C on Si's site near the interface of nitrided SiO2 on 4H-SiC(11-20), 6.8 Å into the 4H-SiC from interface 1, at a site bonded to 4 C by hybrid DFT (HSE06) (remark: one site in one model) -> net spin moment (charge state 0) 0.00 μB, length of the C atom's shortest bond, to C (charge state 0) 1.649 Å, intrinsic atomic orbital (IAO) charge of the C atom (charge state 0) 0.10 e
O vacancy with added N near the interface of amorphous Al2O3 on ZnO(11-20), 0.5 Å into the amorphous Al2O3 from interface 1 by hybrid DFT (HSE06) (remark: one site in one model; the defect moves or rebonds away from this site) -> net spin moment (charge state +5) 0.00 μB, length of the N atom's shortest bond, to O (charge state +5) 1.216 Å, intrinsic atomic orbital (IAO) charge of the N atom (charge state +5) 0.37 e
near-interface Al vacancy in Al2O3/Al0.25Ga0.75N(0001), 6.0 Å into the Al0.25Ga0.75N from interface 1, the Ga face, (0001), of Al0.25Ga0.75N against Al2O3, at a site bonded to 4 N by hybrid DFT (HSE06) (remark: one site in one model) -> net spin moment (charge state 0) 3 μB, shortest distance across the vacancy, N-N (charge state 0) 3.42 Å, largest Hirshfeld spin of one atom, on N (charge state 0) 0.62 μB
O vacancy with added 2 Cl near the interface of SiO2 on Si(001) (model 2), 0.8 Å into the Si from interface 1 by hybrid DFT (HSE06) (remark: one site in one model) -> net spin moment (charge state -1) 1 μB, largest Hirshfeld spin of one atom, on Si (charge state -1) 0.33 μB
N_O near the SiO2/GaN heterointerface on the polar faces, 6.0 Å into the amorphous SiO2 from interface 2, the N face, (000-1), of GaN against SiO2, at a site bonded to 2 Si by hybrid DFT (HSE06) (remark: one site in one model) -> net spin moment (charge state +1) 2 μB, length of the N atom's shortest bond, to Si (charge state +1) 1.839 Å, intrinsic atomic orbital (IAO) charge of the N atom (charge state +1) -0.32 e, largest Hirshfeld spin of one atom, on N (charge state +1) 1.59 μB
oxygen vacancy with incorporated nitrogen near the interface of amorphous HfO2 on amorphous SiO2, model 2, 0.3 Å into the amorphous HfO2 from interface 1 by hybrid DFT (HSE06) (remark: one site in one model) -> net spin moment (charge state +1) 0.00 μB, length of the N atom's shortest bond, to O (charge state +1) 1.445 Å, intrinsic atomic orbital (IAO) charge of the N atom (charge state +1) -0.62 e
germanium vacancy close to the interface between SiO2 and Si0.75Ge0.25(110) strained to the Si lattice constant, 8.7 Å into the Si0.75Ge0.25 from interface 1, at a site bonded to 2 Ge + 2 Si by hybrid DFT (HSE06) (remark: one site in one model) -> net spin moment (charge state -1) 1 μB, shortest distance across the vacancy, Si-Ge (charge state -1) 2.86 Å, largest Hirshfeld spin of one atom, on Si (charge state -1) 0.32 μB
As vacancy with extra S near the As-terminated In0.5Ga0.5As(001)/Al2O3 interface, 1.1 Å into the In0.5Ga0.5As from interface 1, the upper As-terminated (001) face of In0.5Ga0.5As against Al2O3 by hybrid DFT (HSE06) (remark: one site in one model; its depth differs with its charge) -> net spin moment (charge state -1) 0.00 μB, length of the S atom's shortest bond, to Al (charge state -1) 2.327 Å, intrinsic atomic orbital (IAO) charge of the S atom (charge state -1) -0.40 e
N on O's site with added H near the interface of amorphous SiO2 on amorphous InGaZnO4 (model 2), 6.4 Å into the amorphous InGaZnO4 from interface 1 by hybrid DFT (HSE06) (remark: one site in one model) -> net spin moment (charge state +1) 1 μB, largest Hirshfeld spin of one atom, on N (charge state +1) 0.72 μB